ordered Cs$_{0.5}$Na$_{0.5}$F (P4/mmm, #123) by DFT-PBEsol -> conduction-band effective mass 0.52 m_0
calcite-type ScBO3 (R-3c), +3.6% shear strain between [0001] and [1-100] by DFT-PBEsol -> conduction-band effective mass 1.35 m_0
W4SeS7 (Cm), -0.8% biaxial strain in the (100) plane by GFN1-xTB (tight binding) (remark: doubtful) -> conduction-band effective mass 0.72 m_0
MgSnZn$_2$O$_4$ (Cm, #8) by DFT-PBEsol -> conduction-band effective mass 0.67 m_0
Zn$_6$SeTe$_5$ (P3m1, #156), +1% uniaxial strain along [1-100] by DFT (r2SCAN) -> conduction-band effective mass 0.17 m_0
CdS (P63mc) by DFT-PBE -> conduction-band effective mass 0.12 m_0 [lab value: CdS (phase not stated): electron mass = 0.21 m_e (averaged effective mass)]
ordered ScTa$_{0.5}$Nb$_{0.5}$O$_4$ (P2, #3), +2.4% uniaxial strain along [100], other dimensions held by TPSS -> conduction-band effective mass 1.96 m_0
spinel hafnium(IV) nitride by GLLB-SC -> conduction-band effective mass 0.37 m_0
Hf$_2$N$_2$S (P-3m1, #164) by DFT-PBEsol -> conduction-band effective mass 0.43 m_0
NaSbTe$_2$ (R-3m, #166) by DFT-PBEsol -> conduction-band effective mass 0.13 m_0
TiGeSi$_2$O$_8$ (P3m1, #156), at 20 GPa by DFT-PBEsol -> conduction-band effective mass 0.95 m_0
arsenic, 2D sheet, +2% uniaxial strain in its plane, at right angles to a shortest lattice vector by DFT (LDA) (remark: doubtful: the gap is so narrow that the bands may be inverted) -> conduction-band effective mass 0.39 m_0
Sb$_2$Se$_2$Te, 2D sheet, +2.25% biaxial strain in its plane by DFT (r2SCAN) -> conduction-band effective mass 0.13 m_0
TaVO$_5$ (P2$_1$/m, #11), +2.25% shear strain between [010] and [001] by DFT-PBE (remark: doubtful) -> conduction-band effective mass 4.00 m_0
ordered Sn$_{0.25}$Ge$_{0.25}$Si$_{0.5}$O$_2$ (P2/m, #10), +1.5% biaxial strain in the (001) plane by DFT-PBEsol -> conduction-band effective mass 0.28 m_0
ZrSi$_3$O$_8$ (P-4m2, #115) by DFT-PBEsol -> conduction-band effective mass 0.74 m_0